α-AlF₃(011̄2), six-coordinated site, reaction Al* + F* + CH4(g) → Al(CH3)* + HF(g) at a top Al atom (originally bonded to 6 F), cell area 1.92 nm² by r²SCAN+rVV10 (remark: not checked against measurements) → reaction energy for uptake of the ligand 2.17 eV
GaF3(01-12) at its fivefold site, reaction Ga(SCH3)2* + F* + CH3SH(g) → Ga(SCH3)3* + HF(g) at a top Ga atom (originally bonded to 5 F), 2.01 nm² cell by RPBE//r²SCAN+rVV10 (remark: not checked against measurements; a state may be metastable) → reaction energy for uptake of the ligand 0.34 eV
fluorinated anatase TiO₂(101) (10.3 F nm⁻²), reaction TiH2* + F* + H2(g) → TiH3* + HF(g) at a top Ti atom (originally bonded to 4 O and 2 F), cell area 1.16 nm² by HSE06-D3(BJ)//r²SCAN+rVV10 (remark: not checked against measurements; a state may be metastable) → reaction energy for uptake of the ligand 2.55 eV
fluorinated monoclinic ZrO2(-111), with 18.0 F per nm², reaction ZrH3* + F* + SiH4(g) → ZrH4* + SiH3F(g) at a top Zr atom (originally bonded to 6 F; already out on the surface, 6.4 Å from its lattice site), in a rebuilt form of the surface, 1.33 nm² cell by r²SCAN+rVV10 (remark: not checked against measurements; includes a rearrangement of the surface; the surface has many rebuilt forms, and lower ones may exist; the surface is metastable, as it has a lower form) → reaction energy for uptake of the ligand 0.98 eV
CoF₂(110), reaction Co* + F* + Hhfac(g) → Co(hfac)* + HF(g) at a top Co atom (originally bonded to 5 F), cell area 1.25 nm² by HSE06-D3(BJ)//r²SCAN+rVV10 (remark: not checked against measurements) → reaction energy for uptake of the ligand -0.51 eV
pristine MgO(100) surface, reaction MgCl2(N2H4)* + N2H4(g) → MgCl2(N2H4)2* at a top Mg atom (originally bonded to 5 O), cell area 1.41 nm² by RPBE//r²SCAN+rVV10 (remark: not checked against measurements; a state may be metastable) → reaction energy for uptake of the ligand -0.37 eV
fluorinated rutile SnO₂(110) surface with F coverage of 9.3 nm⁻², reaction Sn(NH3)* + NH3(g) → Sn(NH3)2* at a top Sn atom (originally bonded to 5 O and 1 F), cell area 1.29 nm² by ωB97M-V//r²SCAN+rVV10 (remark: not checked against measurements; a state may be metastable; sensitive to the slab's thickness) → reaction energy for uptake of the ligand 0.52 eV
fluorinated α-Al2O3(0001), with 10.2 F per nm², reaction Al* + F* + HCl(g) → AlCl* + HF(g) at a top Al atom (originally bonded to 3 F and 3 O), in a rebuilt form of the surface, 1.37 nm² cell by r²SCAN+rVV10 (remark: not checked against measurements; the surface has many rebuilt forms, and lower ones may exist) → reaction energy for uptake of the ligand 0.02 eV
SnF₄(001), reaction Sn(acnac)* + F* + Hacnac(g) → Sn(acnac)2* + HF(g) (acnac = 4-iminopent-2-en-2-olate) at a top Sn atom (originally bonded to 6 F), cell area 1.65 nm² by HSE06-D3(BJ)//r²SCAN+rVV10 (remark: not checked against measurements) → reaction energy for uptake of the ligand -0.41 eV
LaF₃(0001), reaction La* + F* + NH3(g) → La(NH2)* + HF(g) at a top La atom (originally bonded to 9 F), cell area 1.33 nm² by rev-vdW-DF2//r²SCAN+rVV10 (remark: not checked against measurements) → reaction energy for uptake of the ligand 1.48 eV
fluorinated bixbyite Y₂O₃(111) with 3.1 F/nm², reaction Y(OCH3)2* + F* + CH3OH(g) → Y(OCH3)3* + HF(g) at a top Y atom (originally bonded to 3 O and 3 F), cell area 1.94 nm² by HSE06-D3(BJ)//r²SCAN+rVV10 (remark: not checked against measurements) → reaction energy for uptake of the ligand 0.49 eV
YF3(010) with one added YF3 unit, reaction Y(hfac)2* + F* + Hhfac(g) → Y(hfac)3* + HF(g) at the added Y atom (originally bonded to 6 F), 1.66 nm² cell by ωB97M-V//r²SCAN+rVV10 (remark: not checked against measurements) → reaction energy for uptake of the ligand -0.41 eV
(1̄11) crystal plane of beta-phase ZrF₄, as a surface, reaction Zr(NMe2)* + F* + Ga(NMe2)3(g) → Zr(NMe2)2* + GaF(NMe2)2(g) at a top Zr atom (originally bonded to 6 F), cell area 1.80 nm² by HSE06-D3(BJ)//r²SCAN+rVV10 (remark: not checked against measurements; a state may be metastable) → reaction energy for uptake of the ligand 0.52 eV
GaN(0001):F (3 F per 4 top Ga), reaction Ga(OCH3)* + F* + CH3OH(g) → Ga(OCH3)2* + HF(g) at a top Ga atom (originally bonded to 3 N and 3 F), cell area 1.40 nm² by rev-vdW-DF2//r²SCAN+rVV10 (remark: not checked against measurements; the polar slab has an unscreened field) → reaction energy for uptake of the ligand -0.21 eV
MnCl₂(101̄4), reaction Mn* + Cl* + CH3OH(g) → Mn(OCH3)* + HCl(g) at a top Mn atom (originally bonded to 5 Cl), cell area 1.58 nm² by rev-vdW-DF2//r²SCAN+rVV10 (remark: not checked against measurements) → reaction energy for uptake of the ligand 0.42 eV
β-ZrF₄(100) with one ZrF₄ adunit, reaction Zr* + F* + iPrOH(g) → Zr(OiPr)* + HF(g) at the added Zr atom (originally bonded to 6 F), cell area 1.54 nm² by r²SCAN+rVV10 (remark: not checked against measurements) → reaction energy for uptake of the ligand -0.07 eV